We ran HSE06 + spin-orbit coupling on conduction electrons in tetragonal Ba₃F₁₂Sc₂ (space group P4/mbm) (remark: The electrons are so heavy that they may hop rather than move in bands, which the calculation assumes) and found that its Seebeck coefficient S at T = 300 K and doping concentration 1e+18 cm⁻³ is -683 μV/K, its Seebeck coefficient S at T = 300 K and doping concentration 1e+19 cm⁻³ is -485 μV/K, its Seebeck coefficient S at T = 300 K and doping concentration 1e+20 cm⁻³ is -289 μV/K and its Seebeck coefficient S at T = 300 K and doping concentration 1e+21 cm⁻³ is -113 μV/K.